First-principles data

- a free-standing (110) film of 4 cation layers cut from anatase (I41/amd) TiO2, bare: PBEsol on r2SCAN+rVV10 geometries (remark: not checked against measurements; these methods wrongly put other TiO2 phases below rutile) E − E_bulk(rutile, P42/mnm) 764.2 meV per cation, E_rel of the parent bulk (ref. bulk rutile, P42/mnm) -63.4 meV per cation